Computed values

ωB97M-V//r²SCAN+rVV10 with a CCSD(T) cluster correction predicts that the ligand transfer F* + AlCl(CH3)2 → Cl* + AlF(CH3)2, which hands Cl to a top Si atom (originally bonded to 3 O and 1 F) on a-SiO2 surface, F surface density 4.1 nm⁻² (1.45 nm² cell) (remark: r2SCAN+rVV10 missed its lab check on barriers; a higher saddle may lie on the way; one patch of a glass that a learned potential made) has an activation barrier relative to the adsorbed state of 1.18 eV, a transition-state energy vs. reactants at infinite separation of 0.40 eV and a highest overall barrier between any state and a later state, with the desorption step counted of 1.18 eV.
rev-vdW-DF2//r²SCAN+rVV10 gives the etch step (*Si)GeF3 + HF(g) + H2O(g) → *SiH + GeF4(g) + H2O(g) (HF breaking the last Ge-Si back bond, with H2O as the proton's relay) on Si(111) with every top Si atom bearing a single H (1.15 nm² cell) (remark: r2SCAN+rVV10 missed its lab check on barriers) an activation barrier relative to the adsorbed state of 1.93 eV, a transition-state energy vs. reactants at infinite separation of 1.03 eV and a reverse barrier from the adsorbed products of 1.18 eV.